compound & space group & functional & remark & highest Γ-point phonon frequency [1/cm] \\
\hline
KSrBiI6 & No. 149 & GGA-PBEsol & without LO-TO splitting & 136 \\